{"formula": "CaCd5P4", "sg": "P-3m1", "xc": "DFT (LDA)", "volume [Å³/atom]": 20.5}